First-principles data

| crystal | case | functional | remark | result |
|---|---|---|---|---|
| polar orthorhombic ZrO2 (space group 29) with a cation-site Ce fraction of 18.8% | zero stress, one Zr26Ce6O64 SQS supercell, coherent switching path through the t-phase | PBEsol | not checked against measurements | switching barrier 8.0 meV per formula unit; energy of the reversed state relative to the start, with the dopants left in place 1.0 meV per formula unit; spontaneous polarization (half the charge switched along c) 42.0 μC/cm² |
| polar orthorhombic (Pca21) ZrO2 with La on 3.12% of the cation sites and Ta on 3.12% of the cation sites | stress-free, one quasi-random Zr30LaTaO64 cell, uniform polarization reversal with the polar and spacer layers swapping roles | HSE06 on r²SCAN+rVV10 geometries | not checked against measurements; the saddle didn't fully converge; the band's highest image may be no saddle; may be too low, as this method's own top may lie elsewhere; another path to the same state is lower | switching barrier 32.3 meV per formula unit |
| polar Pca2₁ Hf0.5Zr0.5O2 containing Sc on 6.25% of cation sites together with compensating O-site vacancies on 1.56% of O sites | (001) film with εxx = εyy = -2% in the film plane, one Hf15Zr15Sc2O63 SQS supercell, homogeneous reversal, former spacer layers carrying the polarization afterwards and former polar layers acting as spacers | LDA | not checked against measurements | switching barrier 49.0 meV per formula unit; energy of the reversed state relative to the start, with the dopants left in place 19.6 meV per formula unit; spontaneous polarization (half the charge switched along c) 57.1 μC/cm² |
| Al-doped polar orthorhombic (Pca2_1) Hf0.5Zr0.5O2 with Al on 6.25% of cation sites, compensating vacancies on 1.56% and uncompensated vacancies on 1.56% of the O sites | mechanically free, single SQS configuration Hf15Zr15Al2O62, uniform polarization flip, spacer layers turn polar and polar layers turn into spacers | r²SCAN+rVV10 | not checked against measurements | switching barrier 53.0 meV per formula unit; energy of the reversed state relative to the start, with the dopants left in place 39.7 meV per formula unit; spontaneous polarization (half the charge switched along c) 48.7 μC/cm² |
| La-doped wurtzite Al0.75Sc0.25N with La on 8.33% of cation sites | Al32Sc12La4N48 SQS (one configuration), (0001) film strained biaxially by 0%, homogeneous +P to -P or reverse switching through the layered hexagonal structure | LDA | not checked against measurements | switching barrier 302.4 meV per formula unit; energy of the reversed state relative to the start, with the dopants left in place 22.8 meV per formula unit; spontaneous polarization (half the charge switched along c) 110.1 μC/cm² |
| polar orthorhombic (Pca21) ZrO2 with Y on 6.25% of the cation sites and compensating vacancies on 1.56% of the O sites, with the dopants filling adjacent cation planes in turn, normal to the polar phase's c axis | stress-free, Zr30Y2O63 cell, uniform polarization reversal with the polar and spacer layers swapping roles | PBEsol | not checked against measurements | switching barrier 29.9 meV per formula unit; energy of the reversed state relative to the start, with the dopants left in place 14.6 meV per formula unit; spontaneous polarization (half the charge switched along c) 46.3 μC/cm² |
| polar orthorhombic (Pca21) ZrO2 with Mg on 3.12% of the cation sites and compensating vacancies on 1.56% of the O sites | (111) film at +1% biaxial strain, one quasi-random Zr31MgO63 cell, uniform polarization reversal with the polar and spacer layers swapping roles | PBEsol | not checked against measurements | switching barrier 37.5 meV per formula unit; energy of the reversed state relative to the start, with the dopants left in place 16.6 meV per formula unit; spontaneous polarization (half the charge switched along c) 47.9 μC/cm² |
| polar orthorhombic (Pca21) ZrO2 with Gd on 6.25% of the cation sites and compensating vacancies on 1.56% of the O sites | (111) film at -2% biaxial strain, one quasi-random Zr30Gd2O63 cell, lowest unconstrained path found for polarization reversal in 32 formula units | r²SCAN+rVV10 | not checked against measurements; the polar phase is strongly distorted | switching barrier 18.0 meV per formula unit |
| orthorhombic Pca2_1 HfO2 with Al and Gd on 3.12% and 3.12% of the cation sites and compensating V_O on 1.56% of the O sites | zero stress, one Hf30AlGdO63 SQS supercell, coherent switching path through the t-phase | LDA | not checked against measurements; the tetragonal structure is distorted | switching barrier 56.6 meV per formula unit; energy of the reversed state relative to the start, with the dopants left in place 5.7 meV per formula unit; spontaneous polarization (half the charge switched along c) 50.8 μC/cm² |
| polar orthorhombic (Pca21) ZrO2 with Zn on 6.25% of the cation sites and compensating vacancies on 3.12% of the O sites | stress-free, one quasi-random Zr30Zn2O62 cell, uniform polarization reversal with the polar and spacer layers swapping roles | r2SCAN | not checked against measurements | switching barrier 24.9 meV per formula unit; energy of the reversed state relative to the start, with the dopants left in place 21.7 meV per formula unit; spontaneous polarization (half the charge switched along c) 40.2 μC/cm² |
| polar orthorhombic (Pca21) HfO2 with In on 3.12% of the cation sites and Nb on 3.12% of the cation sites | stress-free, one quasi-random Hf30InNbO64 cell, uniform polarization reversal through the tetragonal structure | r²SCAN+rVV10 | not checked against measurements | switching barrier 79.0 meV per formula unit; energy of the reversed state relative to the start, with the dopants left in place -0.7 meV per formula unit; spontaneous polarization (half the charge switched along c) 53.8 μC/cm² |
| Sc-doped wurtzite AlN with Sc on 33.3% of cation sites | Al32Sc16N48 SQS (one configuration), (0001) film strained biaxially by +2%, homogeneous +P to -P or reverse switching through the layered hexagonal structure | HSE06 on r²SCAN+rVV10 geometries | not checked against measurements | switching barrier 112.1 meV per formula unit |